Simulation summary

compound  space group  case  functional  result  experimental value
LiCaSn  P-6m2  -  PBE  density 3.64 g/cm³; energy above competing phases -8 meV/atom; cohesive energy 2.80 eV/atom; states at Fermi level 0.37 per eV per atom  -
Ca3 La1 N3  Pm-3m  -  r2SCAN  density 3.85 g/cm³; energy above competing phases 154 meV/atom; cohesive energy 4.47 eV/atom; states at Fermi level 0.28 per eV per atom  -
H1 O4 V2  Pm  -  r2SCAN  density 4.47 g/cm³; energy above competing phases 17 meV/atom; cohesive energy 5.60 eV/atom; states at Fermi level 0.32 per eV per atom  -
Li4 O5 Te1  P-1  -  PBE  density 4.09 g/cm³; energy above competing phases -31 meV/atom; cohesive energy 4.18 eV/atom  -
Ce2 O6 Sc1 Y1  P21/c  -  r2SCAN  density 6.02 g/cm³; energy above competing phases 32 meV/atom; cohesive energy 7.06 eV/atom  -
Dy1 Li1 O2  Pnma  -  HSE06  density 6.78 g/cm³; energy above competing phases -8 meV/atom  -
Ge1 Mg1 Ru1  P4/nmm  -  r2SCAN  density 6.36 g/cm³; energy above competing phases -87 meV/atom; cohesive energy 4.33 eV/atom; states at Fermi level 0.31 per eV per atom  -
quadruple perovskite NaMn7O12  Im-3  -  r2SCAN  density 5.13 g/cm³; energy above competing phases 0 meV/atom; cohesive energy 4.96 eV/atom; states at Fermi level 0.20 per eV per atom  -
C1 Cr1 Ga1 Mn1  P63mc  -  r2SCAN  density 6.78 g/cm³; energy above competing phases 14 meV/atom; cohesive energy 4.42 eV/atom; states at Fermi level 0.26 per eV per atom  -
Np1 O3  Pnma  -  r2SCAN  density 6.94 g/cm³; cohesive energy 6.19 eV/atom  -
F6 Fe1 Sn2  C2  -  r²SCAN+U  density 4.61 g/cm³; energy above competing phases 50 meV/atom  -
Cs2 H6 Ru1 Te1  P-3m1  -  r2SCAN  density 4.04 g/cm³; energy above competing phases 230 meV/atom; cohesive energy 2.54 eV/atom  -
Li2SO4  Cmcm  -  PBE  density 2.56 g/cm³; energy above competing phases 59 meV/atom; cohesive energy 4.53 eV/atom  Li2SO4 (P21/c): density = 2.22 g/cm³ (given as specific gravity)
Ca1 Co2 O4  P2/m  non-spin-polarized  r²SCAN+U  density 4.96 g/cm³  -
SrSiN2  P21/c  -  r2SCAN  density 4.33 g/cm³; energy above competing phases -90 meV/atom; cohesive energy 5.40 eV/atom  -
Cl6 Cu2 Ti1  R-3  -  r²SCAN+rVV10  density 3.39 g/cm³; energy above competing phases 6 meV/atom; cohesive energy 3.65 eV/atom  -